| formula | space group | case | theory | remark | result |
|---|---|---|---|---|---|
| Ba2PbSnO6 | P4/mmm, No. 123 | +0.75% uniaxial strain parallel to [100] | GGA-PBEsol | - | volume 15 Å³/atom |
| Fe3Co2Pt7 | P-4m2, No. 115 | - | EAM (force field) | - | bulk modulus 242 GPa |
| HfSn2S3Se3 | Cm, No. 8 | - | DFT-LDA | doubtful: the gap is so narrow that the bands may be inverted | hole mass (harmonic mean over directions) 0.466 m_e |
| Cd4Hg2SSe5 | P3m1 | -0.8% biaxial strain in the (11-20) plane | PBE+D3 | - | calculated band gap 0.0 eV |
| Hf2ZrSe6 | P-31m, No. 162 | under 1.5 GPa pressure | PET-MAD-S 1.6+D3(BJ) (machine-learned potential) | without LO-TO splitting | highest zone-center phonon 241 cm-1 |
| Bi2O2Se | I4/mmm, No. 139 | - | GGA-PBE | - | lowest optical phonon at the zone centre (negative if imaginary) 22.76 cm⁻¹ |
| Hf4Se3S5 | Cm | - | r2SCAN+rVV10 | - | volume 24 Å³/atom |
| PbBrI | P3m1, No. 156 | biaxially strained by +1.6% in the (0001) plane | GW (G0W0@PBE) | - | calculated smallest direct gap 3.378 eV |